Computed values

Crystal; Symmetry; System; Functional; Remark; Result
3C-SiC; F-43m; P on Si's site next to interstitial H, in its lowest form at each charge; HSE06; "the pair may not be bound; not checked against measurements"; "lowest eigenvalue of the elastic dipole tensor in charge state +2, with the Fermi level at the VBM (positive for lattice expansion) -4.5 eV; P2 (principal elastic dipole components ordered P1 ≤ P2 ≤ P3, positive = expansive), q = +2, EF = E_VBM 0.6 eV; largest principal value of the elastic dipole tensor in charge state +2 with the Fermi level at the VBM (positive for lattice expansion) 2.6 eV"
gallium arsenide; -; F substituting for As (FAs), in its lowest form at each charge; r²SCAN; -; "lowest eigenvalue of the elastic dipole tensor in charge state 0 (positive for lattice expansion) -12.2 eV; middle principal value of the elastic dipole tensor Pij at q = 0 (positive = expands the crystal) -6.8 eV; P1 in the 0 charge state (elastic dipole principal values ordered P1 ≥ P2 ≥ P3, positive for dilatation of the crystal) 1.7 eV"
monoclinic ZrO2; P21/c; Cl on O's site next to interstitial O, in its lowest form at each charge; DD-r2SCAN; not checked against measurements; "lowest eigenvalue of the elastic dipole tensor in charge state +1, with the Fermi level at the VBM (positive for lattice expansion) 1.3 eV; P2 (principal elastic dipole components ordered P1 ≤ P2 ≤ P3, positive = expansive), q = +1, EF = E_VBM 7.8 eV; largest principal value of the elastic dipole tensor in charge state +1 with the Fermi level at the VBM (positive for lattice expansion) 22.5 eV"
gallium nitride; -; F substituting for N adjacent to the F interstitial (F_N–F_i), in its lowest form at each charge; HSE06; not checked against measurements; "lowest eigenvalue of the elastic dipole tensor in charge state +1, with the Fermi level at the VBM (positive for lattice expansion) 11.9 eV; P2 (principal elastic dipole components ordered P1 ≤ P2 ≤ P3, positive = expansive), q = +1, EF = E_VBM 15.4 eV; largest principal value of the elastic dipole tensor in charge state +1 with the Fermi level at the VBM (positive for lattice expansion) 21.9 eV"